| formula | case | functional | remark | molecular adsorption energy (negative if bound) [eV] |
|---|---|---|---|---|
| clean Ru(0001) surface | tetrakis(dimethylamido)hafnium adsorbed on a full inhibitor layer of ethanethiol (bound by EtSH → C2H5S* + ½ H2; 6.3 per nm²), surface cell area 1.57 nm² | r2SCAN+rVV10 | not checked against measurements | -0.69 |